Calculated properties

When the reaction C=C + HF → C(F)-CH of one molecule with one C=C bond in hydrogenated amorphous carbon with 36 atomic percent hydrogen (simulated as C₉₆H₅₄) (mean value for 3 representative bonds) is calculated with PBE0-D3(BJ) on r2SCAN+rVV10 geometries (remark: the same calculation in r2SCAN+rVV10 missed its lab check on reaction energies; the glass is a bond-switching model), the energy of the product minus that of the free molecule plus the empty glass is 0.22 eV.
We ran rev-vdW-DF2 on the reaction Al(N(CH3)2)(CH3)2* → Al(N(CH3)2)(CH3)* + CH3* on Mo(110) (remark: this method puts whole depositions too far uphill) and found that its reaction energy with each species adsorbed separately is -0.50 eV.
When the reaction N-H* + ZrCl4 → N-ZrCl3* + HCl (first ligand exchange) on β-phase Si₃N₄(0001) with surface group densities of 6.0 nm⁻² (NH₂) and 6.0 nm⁻² (NH) (A = 1.50 nm² per surface cell) is calculated with ωB97M-V//r2SCAN+rVV10 with a CCSD(T) cluster correction (remark: not checked against measurements), the ΔE_rxn from the separated reactants to the separated products is -0.43 eV, the product-complex energy relative to the separated reactants (products adsorbed, not yet desorbed) is -0.83 eV and the energy cost of desorbing the gaseous product from the surface is 0.39 eV.
When the etch step (*Si)2(*SiF)SiF → the surface without it + SiF2(g) (SiF2 leaving, with its neighbour's F) on Si(100)-(2×1) passivated with one F per dimer atom (two per dimer) (surface area of 1.18 nm² per cell) is calculated with RPBE//r2SCAN+rVV10 (remark: not checked against measurements), the reaction energy to separated products at the most favorable site found is 3.72 eV.